Calculated properties

Calculations on In5P4Sb (Imm2) with HISS+SOC yield a calculated minimum direct band gap of 1.008 eV.
With evGW@r²SCAN, we obtain for SrBi2HfO6 (R3) (at 4 GPa) a calculated minimum direct band gap of 4.442 eV.
Calculations on sphalerite (SZn) (uniaxial strain ∥ [001]: -2%) with r²SCANh yield a calculated minimum direct band gap of 3.342 eV. In the lab, unstrained SZn (sphalerite, F-43m) shows a band gap of 3.6 eV.
With r2SCAN meta-GGA, we obtain for AlGaN₃Sc (P3m1) (uniaxial strain ∥ [11̄00]: +1%) a calculated minimum direct band gap of 2.404 eV.
Calculations on Au₂Br₅I₃Tl₂ (P1) (+3% biaxial strain parallel to (001)) with HSE06 hybrid DFT yield a calculated minimum direct band gap of 1.356 eV.
Calculations on antimonselite (Sb₂Se₃) (-2% biaxial strain parallel to (100)) with RS-DDH yield a calculated minimum direct band gap of 1.273 eV. In the lab, unstrained Sb2Se3 (orthorhombic, Pnma) shows a smallest direct gap of 1.17 eV (298 K).
Calculations on BaK₂S₂ (I4/mmm) with r²SCAN0 yield a calculated minimum direct band gap of 4.171 eV.
Calculations on AlAsGa₂O₇ (Cm) (constrained to the AlGa₂PO₇ lattice) with TASK yield a calculated minimum direct band gap of 5.376 eV.